Within r2SCAN+SOC, tetragonal Ag4Ti (#87) (remark: doubtful: the average over energy may be far from the value at the Fermi level itself, and can even change the other way) is found to have an average DOS within approximately ±0.2 eV of the Fermi level of 0.634 states/eV per atom.
The (11-20) face of rhombohedral Hg3Cd2S2Te3 (#160) (8.8 Å film) was studied in r2SCAN meta-GGA, where its theoretical Eg equals 1.24 eV.
tetragonal TiTaSi (#127) was studied in MACE-MPA-0 (machine-learned potential), where its arithmetic mean of the Voigt and Reuss shear moduli equals 96.28 GPa, its aggregate Young's modulus Y (VRH) equals 245.0 GPa, its elastic constant C11 equals 315.1 GPa, its elastic constant C12 equals 144.3 GPa, its elastic constant C13 equals 119.0 GPa and its elastic constant C33 equals 240.2 GPa.
The (10-10) face of trigonal MoTa5 (#164) (8.0 Å film) was studied in DFT-LDA (remark: doubtful: it includes the strain energy of another functional's geometry), where its γ_surf equals 3.39 J/m^2.